monoclinic AuSn₄P₂ (C2/m); r²SCAN+rVV10; Sn–P nearest-neighbor distance 2.58 Å; Au–Sn nearest-neighbor distance 2.67 Å
orthorhombic Ca₂Co₂AlC (Immm); r2SCAN; Co–C nearest-neighbor distance 1.77 Å; Co–Al nearest-neighbor distance 2.38 Å; Ca–C nearest-neighbor distance 2.62 Å
orthorhombic Ba₂GaPuS₅ (Cmc2₁); r²SCAN+rVV10; Ga–S nearest-neighbor distance 2.22 Å; Pu–S nearest-neighbor distance 2.68 Å; Ba–S nearest-neighbor distance 3.10 Å
TiVN (P21/c); r2SCAN; V–N nearest-neighbor distance 1.99 Å; Ti–N nearest-neighbor distance 2.06 Å
rhombohedral Mg₄RhAu₂ (R3̄m); r2SCAN; Mg–Au nearest-neighbor distance 2.72 Å; Mg–Rh nearest-neighbor distance 2.75 Å
monoclinic NaV₂AsO₈ (C2/m); r2SCAN; V–O nearest-neighbor distance 1.60 Å; As–O nearest-neighbor distance 1.82 Å; Na–O nearest-neighbor distance 2.43 Å
hexagonal CaLa₅Sn₃ (P6₃/mcm); r2SCAN; La–Sn nearest-neighbor distance 3.27 Å; nearest-neighbour Ca–Ca distance 3.48 Å; nearest-neighbour La–La distance 3.48 Å
monoclinic Ra₂N₂H (C2/c); r2SCAN; nearest-neighbour N–N distance 1.29 Å; Ra–N nearest-neighbor distance 2.61 Å; Ra–H nearest-neighbor distance 3.08 Å
monoclinic C₂₀H₁₈ (C2); r²SCAN+rVV10; C–H nearest-neighbor distance 1.08 Å; nearest-neighbour C–C distance 1.34 Å
tetragonal Ca₄GeSb (P4/mmm); r2SCAN; Ca–Ge nearest-neighbor distance 3.08 Å; Ca–Sb nearest-neighbor distance 3.22 Å
La2ZnP (Cmcm); r²SCAN+rVV10; nearest-neighbour Zn–Zn distance 2.67 Å; La–P nearest-neighbor distance 2.92 Å
tetragonal SrAg₄Al₄ (I4/m); r2SCAN; Ag–Al nearest-neighbor distance 2.59 Å; Sr–Ag nearest-neighbor distance 3.41 Å
trigonal Li₂PuI₆ (P3̄1m); r²SCAN+rVV10; Li–I nearest-neighbor distance 2.98 Å; Pu–I nearest-neighbor distance 3.00 Å
monoclinic Rb₅TlF₆ (C2/m); r2SCAN; Tl–F nearest-neighbor distance 2.79 Å; Rb–F nearest-neighbor distance 2.80 Å
TaP2O7 (Pa-3); r2SCAN; P–O nearest-neighbor distance 1.51 Å; Ta–O nearest-neighbor distance 2.02 Å
trigonal Cs₃RbMn₂Cl₉ (P3̄m1); r²SCAN+U+rVV10; Mn–Cl nearest-neighbor distance 2.39 Å; Rb–Cl nearest-neighbor distance 3.07 Å; Cs–Cl nearest-neighbor distance 3.58 Å